First-principles data

At the DFT-r2SCAN level, SrNiCuSi in P$\bar{3}$m1 shows a colour CIELAB (L*) of 78, a colour CIELAB (a*) of 2, a colour CIELAB (b*) of 12 and a colour CIELAB (C*) of 12.
At the DFT-r2SCAN level, La$_{2}$Mn$_{2}$Cu$_{15}$ in R$\bar{3}$m shows a resistivity times mean free path along worst axis of 22.0 ×10⁻¹⁶ Ω m².